AtCl2I [P-1] / rVV10 (remark: doubtful: the gap is so narrow that the bands may be inverted) / directionally averaged hole effective mass (harmonic mean): 0.598 mₑ
As3B7Sb4 [R3] / r2SCAN / directionally averaged hole effective mass (harmonic mean): 0.214 mₑ
ordered Sc0.5Ga0.5N [P3m1] / PBEsol / directionally averaged hole effective mass (harmonic mean): 2.376 mₑ
ordered Hf0.5Ti1.5SiC3 [P3m1], +2.4% strain applied along the [11-20] axis / TASK / directionally averaged hole effective mass (harmonic mean): 2.240 mₑ
Br2GeH2 [C2/c] / r2SCAN+D3(BJ)-ATM (remark: doubtful) / directionally averaged hole effective mass (harmonic mean): 2.391 mₑ
C16H12O2Se9 [P-1] / rVV10 / directionally averaged hole effective mass (harmonic mean): 1.806 mₑ / Voigt–Reuss–Hill shear modulus: 4.52 GPa / Hill-averaged Young's modulus: 12.12 GPa / Poisson's ratio (Voigt–Reuss–Hill average): 0.341
Mg2CdZnO4 [P3m1], +2.4% biaxial strain in the (0001) plane / PBEsol / directionally averaged hole effective mass (harmonic mean): 0.919 mₑ / ΔE vs. the undeformed cell: 6.314 meV per atom / direction-averaged in-plane stress σip (positive for tension): 3.171 GPa
LaScAl2O6 (lanthanum scandium aluminum oxide) [P4/mmm], pressure: 9 GPa / PBEsol / directionally averaged hole effective mass (harmonic mean): 0.815 mₑ
PbMg5Se6 [C2/m] / PBEsol / directionally averaged hole effective mass (harmonic mean): 0.620 mₑ / Voigt–Reuss–Hill shear modulus: 37.05 GPa / Hill-averaged Young's modulus: 92.75 GPa / Poisson's ratio (Voigt–Reuss–Hill average): 0.252 / polycrystalline longitudinal elastic wave velocity vl: 4.673 km s⁻¹
ordered CaI1.5Br0.5 [P-3m1] / optB88-vdW / directionally averaged hole effective mass (harmonic mean): 0.659 mₑ
CFI3 [Pnma], pressure: 1.5 GPa / rVV10 (remark: doubtful) / directionally averaged hole effective mass (harmonic mean): 0.922 mₑ
ordered Mg0.5Zn0.5O [C2/m], pressure: 4 GPa / r2SCAN / directionally averaged hole effective mass (harmonic mean): 1.060 mₑ
F4HLi5 [R-3m], biaxially strained by +1.5% in the (0001) plane / r2SCAN / directionally averaged hole effective mass (harmonic mean): 1.649 mₑ / ΔE vs. the undeformed cell: 1.320 meV per atom / direction-averaged in-plane stress σip (positive for tension): 2.527 GPa
GeO3Zn ilmenite, under +0.75% shear between [0001] and [1-100] / HSE06 (remark: doubtful) / directionally averaged hole effective mass (harmonic mean): 2.067 mₑ
LuHfNO2 [Imma] / vdW-DF-C09 / directionally averaged hole effective mass (harmonic mean): 0.337 mₑ
CN6O [Pnma], biaxially strained by +2.25% in the (001) plane / rev-vdW-DF2 (remark: doubtful) / directionally averaged hole effective mass (harmonic mean): 3.382 mₑ
H4Si [C2/c] / r2SCAN+D3(BJ) / directionally averaged hole effective mass (harmonic mean): 1.337 mₑ / median energy of optical transitions: 9.078 eV
ordered Zr0.75Ti0.25O2 [I-42m] / mBJ / directionally averaged hole effective mass (harmonic mean): 1.950 mₑ
C12H4F4Cl2Se2 [P-1], -0.5% strain applied along the [010] axis / rVV10 (remark: doubtful) / directionally averaged hole effective mass (harmonic mean): 1.092 mₑ
Nb2Br7Cl [Cm] / rVV10 (remark: doubtful) / directionally averaged hole effective mass (harmonic mean): 4.838 mₑ
MgPb4SSe4 [I4/m] / BEEF-vdW / directionally averaged hole effective mass (harmonic mean): 0.250 mₑ
Br2Cl4Na2Te [I4/mmm] / r2SCAN (remark: doubtful) / directionally averaged hole effective mass (harmonic mean): 1.569 mₑ
PbZn4Se5 (lead zinc selenide) [I-4m2] / TASK (remark: doubtful) / directionally averaged hole effective mass (harmonic mean): 0.414 mₑ
CdIn2SiO6 [R3], +1.5% uniaxial strain along [0001] / r2SCAN (remark: doubtful) / directionally averaged hole effective mass (harmonic mean): 2.504 mₑ
C6H4BBrO2 [C2/c], -2.25% (001) biaxial strain, out-of-plane dimension fixed / LDA (remark: doubtful) / directionally averaged hole effective mass (harmonic mean): 3.056 mₑ
C8H6CrS4 [P-1] / rVV10 / directionally averaged hole effective mass (harmonic mean): 3.689 mₑ / Voigt–Reuss–Hill shear modulus: 3.90 GPa / Hill-averaged Young's modulus: 10.31 GPa / Poisson's ratio (Voigt–Reuss–Hill average): 0.322
CaTe2O5 [C2/c] / r2SCAN / directionally averaged hole effective mass (harmonic mean): 1.821 mₑ
C13H11Br2N2Sb [Cm], biaxially strained by +1% in the (001) plane / LDA (remark: doubtful: the cell may not be fully relaxed) / directionally averaged hole effective mass (harmonic mean): 6.753 mₑ
PbZrO3 [Pbam], +1% biaxial strain in the (001) plane / r2SCAN+rVV10 / directionally averaged hole effective mass (harmonic mean): 0.697 mₑ
Mn4Si7 (manganese silicide) [P-4c2] / HISS (remark: doubtful) / directionally averaged hole effective mass (harmonic mean): 1.503 mₑ
Ba2Lu2S5 (barium lutetium sulfide) [Ima2] / r2SCAN / directionally averaged hole effective mass (harmonic mean): 0.518 mₑ
C20F14N4 [P-1], pressure: 3 GPa / PBEsol+D3(BJ) (remark: doubtful) / directionally averaged hole effective mass (harmonic mean): 8.231 mₑ